Calculated properties

r²SCAN gives orthorhombic Hf$_{5}$NbMn$_{6}$ (space group #71) a magnetic moment per atom of 1.24 μB/atom.
r2SCAN+U predicts that monoclinic Lu$_{2}$MnTiO$_{6}$ (space group #14) has a magnetic moment per atom of 0.00 μB/atom.
r2SCAN+U+rVV10 gives monoclinic Cs$_{3}$NaV$_{2}$Cl$_{9}$ (space group #12) a magnetic moment per atom of 0.00 μB/atom.
r²SCAN predicts that orthorhombic Pd$_{14}$PtBi (space group #38) has a magnetic moment per atom of 0.22 μB/atom.